Simulation summary

A-type yttrium sesquioxide (P3̄m1) by RS-DDH → computed widest band gap in the vicinity of the Fermi level 6.274 eV, computed E_gap (HOMO-LUMO) 6.274 eV [experiment: Y2O3 (Ia-3): band gap = 5.5 eV]
Fe₅Mn₃Nb₈ (Pm3̄m) by HSE06 → magnetic moment per atom 0.62 μB/atom
Sb₂Te₅, atomically thin sheet by SOGGA → computed widest band gap in the vicinity of the Fermi level 0.714 eV, computed E_gap (HOMO-LUMO) 0.714 eV
CsAlTe2 (C2/c), P substituting for Te, 1 in 24 by PBE0-1/3 → computed E_gap (HOMO-LUMO) 2.542 eV, M_tot per cell 1 μ_B, largest local spin magnetic moment μ_spin 0.333 μ_B